Computed values

wurtzite ZnO, Cu replacing Zn (CuZn), charge 0, spin 1/2, about Cs symmetry, nucleus: Zn with 4 O at 1.96 to 1.99 Å, 3.17 Å from the atom with the most spin, mean of 2 alike by HSE06 hybrid DFT (remark: its structure isn't quite that of the measured centre; the isotropic part lacks core polarization) -> ⁶⁷Zn isotropic hyperfine interaction A$_{iso}$ -1.52 MHz, ⁶⁷Zn dipolar hyperfine coupling T (A∥ = a$_{iso}$ + 2T) -0.25 MHz
monoclinic InGaZnO$_{4}$ (indium gallium zinc oxide) (space group No. 10), W replacing In neighboring a Ga vacancy defect (WIn–VGa), Ga and Zn ordered in rows, charge +1, spin 1/2, on the In site with 6 O at a mean 2.19 Å, about C1 symmetry, nucleus: Zn with 4 O at 1.94 to 2.00 Å, 1.97 Å from the atom with the most spin by DD-PBE0 on HSE06 geometries (remark: not fully relaxed; the isotropic part lacks core polarization) -> ⁶⁷Zn isotropic hyperfine interaction A$_{iso}$ -17.1 MHz, ⁶⁷Zn dipolar hyperfine coupling T (A∥ = a$_{iso}$ + 2T) -1.96 MHz